DFT results

We ran PBEsol ΔSCF on HSE06 geometries on a Si atom (bonded to 3 O at 1.62 to 1.63 Å and 1 Si at 2.55 Å; 1.3 Å from the defect's centre; 5.3 Å into the amorphous SiO2 from the other interface) at an O vacancy (charge 0; 5.5 Å into the amorphous SiO2 from the interface) in a stack of SiO2 on (110) silicon (remark: atoms' shifts narrowly missed their lab check; one small model of the interface; the frozen core made Si's shifts 12% too large in test molecules; includes this model's interface dipole) and found that its silicon 2p core-electron binding energy relative to its average inside the Si with the defect absent is 3.27 eV, its Si 2p ΔBE (initial-state part, ref. mean BE inside the Si without the defect) is 1.47 eV and its Si 2p BE shift due to core-hole screening, relative to the mean line inside the Si in the absence of the defect is 1.80 eV. We ran HSE06 ΔSCF on an added Si atom (bonded to 2 O at 1.60 to 1.77 Å and 2 C at 1.71 to 1.89 Å; 0.3 Å into the 4H-SiC from the interface) at Si on C's site (charge +2; 0.3 Å into the 4H-SiC from the interface) in a stack of SiO2 on 4H-SiC(11-20) (remark: atoms' shifts narrowly missed their lab check; one small model of the interface; includes a wider rearrangement of the stack; atoms move off their sites; the frozen core made Si's shifts 12% too large in test molecules) and found that its Si 2p core-level shift (CLS) referenced to the average binding energy inside the 4H-SiC with the defect absent is 1.62 eV.